DFT results

According to PBE, AgCu2Sn in Fm-3m (+1.5% biaxial strain in the (111) plane) has a density of states within about 0.2 eV of the Fermi energy of 0.232 states/eV per atom, an average electron speed at the Fermi level of 11.40 10⁵ m/s, an E_strained − E_unstrained of 3.699 meV per atom and an average in-plane stress (σxx + σyy)/2 (tensile > 0) of 2.477 GPa.
At the WC level, LaNiSi in I41md ((001)-plane biaxial strain: -4.5%, cell clamped out of plane) shows a density of states within about 0.2 eV of the Fermi energy of 0.753 states/eV per atom, an E_strained − E_unstrained of 64.52 meV per atom and an average in-plane stress (σxx + σyy)/2 (tensile > 0) of -12.82 GPa.
At the PBE level, PtAuSi2 in P21/m shows a density of states within about 0.2 eV of the Fermi energy of 0.308 states/eV per atom.
According to LDA, As2SeTe2 in C2/m (keeping the Sb2SeTe2 lattice) (remark: doubtful) has a density of states within about 0.2 eV of the Fermi energy of 0.158 states/eV per atom.
According to r2SCAN, NbWAl6 in P4/mmm has a density of states within about 0.2 eV of the Fermi energy of 0.367 states/eV per atom.
At the rSCAN level, Zr2AgCuSi4 in P-4m2 shows a density of states within about 0.2 eV of the Fermi energy of 0.379 states/eV per atom.
According to PBEsol, AlPtCu2 in P2/m has a density of states within about 0.2 eV of the Fermi energy of 0.336 states/eV per atom and an average electron speed at the Fermi level of 6.633 10⁵ m/s.
According to PW91, MgAl2CSi in P3m1 (at 3 GPa) has a density of states within about 0.2 eV of the Fermi energy of 0.179 states/eV per atom.
According to optB86b-vdW, TaNbSe5 in I4mm has a density of states within about 0.2 eV of the Fermi energy of 0.527 states/eV per atom.
At the PBE level, LaTiO2S in P4/mmm shows a density of states within about 0.2 eV of the Fermi energy of 0.394 states/eV per atom.
At the PBE level, Ca2Pd2Ge in Fdd2 ((100)-plane biaxial strain: +1%, cell clamped out of plane) shows a density of states within about 0.2 eV of the Fermi energy of 0.336 states/eV per atom.
At the MS2 level, B2 W0.5Mo0.5 shows a density of states within about 0.2 eV of the Fermi energy of 0.488 states/eV per atom and an average electron speed at the Fermi level of 6.450 10⁵ m/s.
According to PBEsol, YCo2Pb2 in I4/mmm has a density of states within about 0.2 eV of the Fermi energy of 0.837 states/eV per atom, a spin polarisation of the electronic states near the Fermi level of 9.94 % and a maximum spin magnetic moment on a single atom of 0.674 Bohr magnetons.
At the r2SCAN level, RhNi2 in P-3m1 shows a density of states within about 0.2 eV of the Fermi energy of 1.053 states/eV per atom, an average electron speed at the Fermi level of 3.677 10⁵ m/s, a spin polarisation of the electronic states near the Fermi level of -64.14 % and a maximum spin magnetic moment on a single atom of 0.879 Bohr magnetons.
At the PBEsol+SOC level, GaAl2 in P-3m1 (uniaxial strain ε = +1.5% along [0001]) shows a density of states within about 0.2 eV of the Fermi energy of 0.389 states/eV per atom and an average electron speed at the Fermi level of 14.48 10⁵ m/s.
At the LAK level, SnGe in F-43m (-1.5% biaxial strain in the (110) plane) shows a density of states within about 0.2 eV of the Fermi energy of 0.009 states/eV per atom.
According to PBEsol, fcc Ir in Fm-3m has a density of states within about 0.2 eV of the Fermi energy of 0.895 states/eV per atom, an average electron speed at the Fermi level of 8.039 10⁵ m/s, a G_Hill of 241.0 GPa, an aggregate Young's modulus Y (VRH) of 599.9 GPa, a stiffness matrix element C11 of 649.2 GPa and a stiffness matrix element C12 of 262.4 GPa. Experiment gives it a shear modulus of 210 GPa (fcc), a Young's modulus of 517 GPa (polycrystal, annealed), a C11 of 599.47 GPa (single crystal, 298 K) and a C12 of 242 GPa (fcc, 298 K).
According to AM05, hcp Ag in P63/mmc ((0001)-plane biaxial strain: +0.75%) has a density of states within about 0.2 eV of the Fermi energy of 0.296 states/eV per atom and an average electron speed at the Fermi level of 13.02 10⁵ m/s.
According to PBE, a sheet of Nb2Se2STe has a density of states within about 0.2 eV of the Fermi energy of 0.846 states/eV per atom.
At the PBE level, ordered Zr0.5Ti0.5N in R-3m (uniaxial strain ε = -2.4% along [11-20]) shows a density of states within about 0.2 eV of the Fermi energy of 0.399 states/eV per atom, an E_strained − E_unstrained of 7.478 meV per atom and a uniaxial stress (+ tensile, − compressive) of -9.199 GPa.
At the PBEsol level, ScFe5 in P6/mmm shows a density of states within about 0.2 eV of the Fermi energy of 0.901 states/eV per atom, a spin polarisation of the electronic states near the Fermi level of 11.49 % and a maximum spin magnetic moment on a single atom of 1.988 Bohr magnetons.
At the PBE level, Ag2InSn in Cmmm ((010)-plane biaxial strain: +2%, cell clamped out of plane) (remark: doubtful) shows a density of states within about 0.2 eV of the Fermi energy of 0.344 states/eV per atom.
At the r2SCAN level, Ag3CuSn4 in P-3m1 shows a density of states within about 0.2 eV of the Fermi energy of 0.367 states/eV per atom.
According to r2SCAN, body-centered cubic Mo has a density of states within about 0.2 eV of the Fermi energy of 0.560 states/eV per atom, an average electron speed at the Fermi level of 8.274 10⁵ m/s, a G_Hill of 122.5 GPa, an aggregate Young's modulus Y (VRH) of 319.8 GPa, a stiffness matrix element C11 of 488.2 GPa and a stiffness matrix element C12 of 165.3 GPa. As measured, it has a shear modulus of 123 GPa (isotropic-solid value), a Young's modulus of 317 GPa (bcc, 293 K), a C11 of 460 GPa (single crystal, 293 K, ultrasonic) and a C12 of 172.4 GPa (single crystal, 298 K, adiabatic).
According to PBE+D3(BJ), Ti3Se4Te2 in P-3m1 (keeping the Ti3S4Te2 lattice) has a density of states within about 0.2 eV of the Fermi energy of 0.435 states/eV per atom.
According to r2SCAN, ordered Ta1.5Nb1.5Sn in Pmm2 (uniaxial strain ε = +2% along [100]) has a density of states within about 0.2 eV of the Fermi energy of 1.121 states/eV per atom.
At the rSCAN level, α′-Ag3In in Pm-3m shows a density of states within about 0.2 eV of the Fermi energy of 0.286 states/eV per atom and an average electron speed at the Fermi level of 13.03 10⁵ m/s.
According to LAK, LaIr5 in P6/mmm has a density of states within about 0.2 eV of the Fermi energy of 1.234 states/eV per atom.
At the PBE level, WGeSi in I4mm shows a density of states within about 0.2 eV of the Fermi energy of 0.174 states/eV per atom and an average electron speed at the Fermi level of 4.790 10⁵ m/s.
At the r2SCAN+rVV10 level, Sc3CoC4 in Immm shows a density of states within about 0.2 eV of the Fermi energy of 0.332 states/eV per atom.
According to PBE, RuNiCu in I4mm has a density of states within about 0.2 eV of the Fermi energy of 1.190 states/eV per atom and an average electron speed at the Fermi level of 2.930 10⁵ m/s.
At the PBE+D3(BJ) level, HfReS2Te2 in P3m1 shows a density of states within about 0.2 eV of the Fermi energy of 0.763 states/eV per atom.